| Compound | Space group | Case | Method | Remark | Result |
|---|---|---|---|---|---|
| Mg4Se3S | P-43m | - | PET-OMat-S (machine-learned potential) | - | cell volume per atom 26.0 A^3/atom |
| NiSiP2 | P3m1 | - | r2SCAN | - | lattice constant a 3.471 Å; c-axis length 6.395 Å |
| Cs5HBr4 | Fmmm | Cl replacing Br (site 2 of 2), 1 in every 12 substituted | vdW-DF | doubtful: the cells may differ in a second way, such as a distortion that only some of them made, so their differences needn't come from the stated change | computed largest gap near EF 2.790 eV; computed highest occupied to lowest unoccupied eigenvalue gap 2.790 eV |
| YScCu2O2TeSe | Imm2 | - | HSE06 | doubtful: it includes the strain energy of another functional's geometry | mixing enthalpy with respect to P4mm YScCu2O2Se2 and P4mm YScCu2O2Te2 9.897 meV/atom |
| Ti3Ru | Immm | (010) surface, 8.9 Å film | HSEsol | doubtful: it includes the strain energy of another functional's geometry | surface energy 2.41 J m⁻² |
| HfAgGe2 | P4/nmm | (100) surface plane, d_slab = 3.8 Å | PBEsol | - | surface energy 1.45 J m⁻² |
| RuPt | R-3m | neutral Ru vacancy, supercell size: 32 atoms, chemical potential limit: Pt-rich | r2SCAN | - | E_f 1.29 eV |
| BeAg2SiTe4 | Fmm2 | - | PBEsol | - | lattice constant a 8.269 Å; unit cell dimension b 8.273 Å; c-axis length 12.82 Å; crystal density 5.779 g/cc; average distance from each atom to its closest neighbor 2.552 Å; mean Si–neighbor distance (4 nearest neighbors) 2.562 Å |